* 4H-SiC [P63mc], P on C's site next to vanadium (V, which isn't a vacancy) on Si's site, 4H polytype, charge 0, spin 1, on the quasi-cubic site of C and the quasi-cubic site of Si, about C3v symmetry, nucleus: Si with 4 C at 1.84 to 1.93 Å, 2.69 Å from the atom with the most spin, mean of 3 alike: hybrid DFT (HSE06) (remark: the isotropic part lacks core polarization) ²⁹Si HFC Axx (principal value of smallest magnitude) -14.2 MHz, ²⁹Si hyperfine parameter A2 (principal values ordered by magnitude) -14.8 MHz, ²⁹Si principal hyperfine coupling constant of largest magnitude -16.4 MHz
* hafnon (HfSiO4), silicon-on-hafnium antisite defect adjacent to a silicon-on-hafnium antisite defect, charge +2, spin 1, about C1 symmetry, nucleus: Si with 4 O at 1.60 to 1.68 Å, part of the defect, 3.99 Å from the atom with the most spin: hybrid DFT (HSE06) (remark: the isotropic part lacks core polarization) ²⁹Si HFC Axx (principal value of smallest magnitude) 0.23 MHz, ²⁹Si hyperfine parameter A2 (principal values ordered by magnitude) -0.24 MHz, ²⁹Si principal hyperfine coupling constant of largest magnitude 0.34 MHz
* α-quartz SiO2 [P3221], Hf on Si's site next to Hf on Si's site, charge -1, spin 1/2, about C1 symmetry, nucleus: Si with 4 O at 1.58 to 1.63 Å, 5.15 Å from the atom with the most spin: hybrid DFT (HSE06) (remark: the isotropic part lacks core polarization) ²⁹Si HFC Axx (principal value of smallest magnitude) -10.2 MHz, ²⁹Si hyperfine parameter A2 (principal values ordered by magnitude) -10.3 MHz, ²⁹Si principal hyperfine coupling constant of largest magnitude -12.6 MHz
* diamond (C), substitutional boron atom adjacent to a substitutional silicon atom, charge 0, spin 1/2, about C3v symmetry, nucleus: Si with 3 C at 1.73 Å and 1 B at 1.83 Å, part of the defect, 1.83 Å from the atom with the most spin: hybrid DFT (HSE06) (remark: the isotropic part lacks core polarization) ²⁹Si HFC Axx (principal value of smallest magnitude) -97.2 MHz, ²⁹Si hyperfine parameter A2 (principal values ordered by magnitude) -97.2 MHz, ²⁹Si principal hyperfine coupling constant of largest magnitude -245 MHz